Calculated properties

When Cr on B's site in BN (space group F-43m) (charge +1, 2 unpaired electrons) is calculated with r2SCAN + T-matrix (remark: not checked against measurements; the defect's scattering is probably a little low; a weak resonance can come from the cell's size; leaves out scattering by the defect's spin or reorientation), the resonance frequency for phonon scattering is 7.1 THz.

When the Co_{Si} defect in 4H-carborundum (4H structure, defect on Si_h with net charge -2 and 3 unpaired electrons) is calculated with r2SCAN + T-matrix (remark: not checked against measurements; the defect's scattering is probably a little low; a weak resonance can come from the cell's size; leaves out scattering by the defect's spin or reorientation), the resonance frequency for phonon scattering is 5.8 THz.

When the Ce_{C} defect in carbon (space group Fd-3m, no. 227) (electrically neutral) is calculated with r2SCAN + T-matrix (remark: not checked against measurements), the resonance frequency for phonon scattering is 3.9 THz.

We ran PBEsol (partly with r2SCAN force constants) + T-matrix on As on Zn's site in wurtzite ZnO (space group P63mc) (charge +3) (remark: not checked against measurements; the defect's scattering is probably a little low; a weak resonance can come from the cell's size) and found that its resonance frequency for phonon scattering is 5.2 THz.

When Ta on Zn's site in ZnInGaO4 (space group R3m) (ordered model, charge +3) is calculated with r2SCAN + T-matrix (remark: not checked against measurements; the defect's scattering is probably a little low; a weak resonance can come from the cell's size; the real, disordered material conducts heat much less well), the resonance frequency for phonon scattering is 1.9 THz.

When the Cd_{Al} defect in aluminium nitride (defect charge of -1) is calculated with HSE06 (partly with r2SCAN force constants) + T-matrix (remark: not checked against measurements; the defect's scattering is probably a little low; a weak resonance can come from the cell's size; from a small supercell, whose images affect the defect strongly), the resonance frequency for phonon scattering is 3.4 THz.

When the Zn_{i} defect in α-aluminum(III) oxide (space group R-3c, no. 167) (defect charge of +2) is calculated with PBEsol (partly with r2SCAN force constants) + T-matrix (remark: not checked against measurements; the defect's scattering is probably a little low; a weak resonance can come from the cell's size), the resonance frequency for phonon scattering is 4.2 THz.

When the S_{Si} defect in elemental silicon (defect charge of +2) is calculated with r2SCAN + T-matrix (remark: not checked against measurements), the resonance frequency for phonon scattering is 7.6 THz.

We ran PBEsol (partly with r2SCAN force constants) + T-matrix on the O_{i} defect in indium monophosphide (electrically neutral) (remark: not checked against measurements; rough, as an atom is too loosely held to be harmonic) and found that its resonance frequency for phonon scattering is 0.89 THz.

We ran r2SCAN + T-matrix on the Pb_{Si} defect in zinc-blende Ge0.5Si0.5 (space group F-43m, no. 216) (ordered cell, neutral defect) (remark: not checked against measurements; the real, disordered material conducts heat much less well) and found that its resonance frequency for phonon scattering is 1.7 THz.

We ran HSE06 (partly with r2SCAN force constants) + T-matrix on the B_{N} defect in gallium mononitride (net charge +4, off-centre B in the optimised geometry, akin to an interstitial with an adjacent vacancy) (remark: not checked against measurements; the defect's scattering is probably a little low; a weak resonance can come from the cell's size; from a small supercell, whose images affect the defect strongly; the force constants are rough) and found that its resonance frequency for phonon scattering is 2.3 THz.

When Zn on Be's site in wurtzite BeO (space group P63mc) (charge -2) is calculated with PBEsol (partly with r2SCAN force constants) + T-matrix (remark: not checked against measurements; the defect's scattering is probably a little low; a weak resonance can come from the cell's size), the resonance frequency for phonon scattering is 3.5 THz.